the gas-phase dissociation GaMe(NCO) → Ga(NCO) + CH3
functional: B2GP-PLYP-D3(BJ)//ωB97X-D3(BJ)
remark: not checked against measurements
bond dissociation energy at 0 K: 0.90 eV

I atom loss from gaseous POI to form PO
functional: r²SCAN-D4//ωB97X-D3(BJ)
remark: not checked against measurements
bond dissociation energy at 0 K: 2.47 eV

gas-phase dissociation HfCp2Cl2 → HfCpCl2 + Cp
functional: PBE0-D3(BJ)//ωB97X-D3(BJ)
remark: not checked against measurements
bond dissociation energy at 0 K: 3.87 eV

F atom loss from gaseous CoHF2 to form CoHF
functional: r²SCAN-D4//ωB97X-D3(BJ)
remark: not checked against measurements
bond dissociation energy at 0 K: 4.20 eV

gas-phase dissociation AsMe2 → AsMe + CH3
functional: CCSD(T)//ωB97X-D3(BJ)
remark: not checked against measurements
bond dissociation energy at 0 K: 2.48 eV

the gas-phase dissociation TaFCl2 → TaFCl + Cl
functional: PBE0-D3(BJ)//ωB97X-D3(BJ)
remark: not checked against measurements; a ground state's spin is unsure
bond dissociation energy at 0 K: 4.80 eV

gas-phase dissociation WMe5 → WMe4 + CH3
functional: r²SCAN-D4//ωB97X-D3(BJ)
remark: not checked against measurements
bond dissociation energy at 0 K: 1.57 eV

Br atom loss from gaseous TaClBr4 to form TaClBr3
functional: ωB97M-V//ωB97X-D3(BJ)
remark: not checked against measurements
bond dissociation energy at 0 K: 2.65 eV

Br atom loss from gaseous SiClBrI to form SiClI
functional: CCSD(T)//ωB97X-D3(BJ)
remark: not checked against measurements
bond dissociation energy at 0 K: 2.14 eV

the gas-phase dissociation GaCl2I → GaClI + Cl
functional: ωB97M-V//ωB97X-D3(BJ)
remark: not checked against measurements
bond dissociation energy at 0 K: 4.02 eV

the gas-phase dissociation Ir(SiH3)(CO) → Ir(SiH3) + CO
functional: CCSD(T)//ωB97X-D3(BJ)
remark: not checked against measurements; includes a large, rough spin-orbit shift
bond dissociation energy at 0 K: 2.53 eV

gas-phase dissociation HfCpCl3 → HfCpCl2 + Cl
functional: PBE0-D3(BJ)//ωB97X-D3(BJ)
remark: not checked against measurements
bond dissociation energy at 0 K: 4.99 eV

the gas-phase dissociation AsCl2(NEtMe) → AsCl(NEtMe) + Cl
functional: PBE0-D3(BJ)//ωB97X-D3(BJ)
remark: not checked against measurements
bond dissociation energy at 0 K: 3.33 eV

the gas-phase dissociation HNCO → CO + NH, parent molecule: isocyanic acid
functional: PBE0-D3(BJ)//ωB97X-D3(BJ)
remark: not checked against measurements
bond dissociation energy at 0 K: 4.05 eV

H atom loss from gaseous C2H5F to form CH2FCH2, parent molecule: fluoroethane
functional: CCSD(T)//ωB97X-D3(BJ)
remark: not checked against measurements
bond dissociation energy at 0 K: 4.36 eV

the gas-phase dissociation MoCp(NH2) → MoCp + NH2
functional: ωB97M-V//ωB97X-D3(BJ)
remark: not checked against measurements
bond dissociation energy at 0 K: 4.25 eV

loss of NH2 from GeH2(NH2) to give GeH2 in the gas phase
functional: PBE0-D3(BJ)//ωB97X-D3(BJ)
remark: not checked against measurements
bond dissociation energy at 0 K: 2.60 eV

the gas-phase dissociation AlMe(OAc) → Al(OAc) + CH3
functional: r²SCAN-D4//ωB97X-D3(BJ)
remark: not checked against measurements
bond dissociation energy at 0 K: 2.02 eV

the gas-phase dissociation GeHFCl2 → GeFCl2 + H
functional: CCSD(T)//ωB97X-D3(BJ)
remark: not checked against measurements
bond dissociation energy at 0 K: 3.50 eV

gas-phase dissociation NiCpH → NiH + Cp
functional: PBE0-D3(BJ)//ωB97X-D3(BJ)
remark: not checked against measurements
bond dissociation energy at 0 K: 2.82 eV

Cl atom loss from gaseous SnCl2(NH2)2 to form SnCl(NH2)2
functional: CCSD(T)//ωB97X-D3(BJ)
remark: not checked against measurements
bond dissociation energy at 0 K: 3.82 eV

gas-phase dissociation SiPh(OMe) → SiPh + OCH3
functional: ωB97M-V//ωB97X-D3(BJ)
remark: not checked against measurements
bond dissociation energy at 0 K: 4.71 eV

loss of CO from Ru(CO)5 to give Ru(CO)4 in the gas phase
functional: B2GP-PLYP-D3(BJ)//ωB97X-D3(BJ)
remark: not checked against measurements
bond dissociation energy at 0 K: 1.43 eV

gas-phase dissociation TiCl3(NEt2) → TiCl3 + NEt2
functional: r²SCAN-D4//ωB97X-D3(BJ)
remark: not checked against measurements
bond dissociation energy at 0 K: 3.18 eV